First-principles data

- O4TiV (space group Cmmm), at the lattice parameters of HfVO4: DFT (PBE) magnetization M 0.17 μ_B/atom
- InBN2 (space group R3m), at 2 GPa: HSE06@PBE computed smallest direct gap 1.831 eV
- BiHf2KO6 (space group Pmm2), under uniaxial strain of -1.5% in the [010] direction: DFT (PBE) (remark: doubtful) electron band mass 1.31 m_0
- HfO8TiZr2 (space group R-3m): r2SCAN meta-GGA (remark: doubtful: it includes the strain energy of another functional's geometry) formation energy -3.58 eV/atom